Crystal  Symmetry  Case  Method  Remark  Formation energy for EF in the middle of the band gap [eV]  Equilibrium charge state for a mid-gap Fermi level [e]  Formation energy (charge +3, Fermi level at VBM) [eV]
GaInZnO4  R3m, rhombohedral  B_i, chemical potentials referenced to the elemental phases  hybrid DFT (HSE06)  a lower state may be missing; not checked against measurements  -3.22  3  -7.78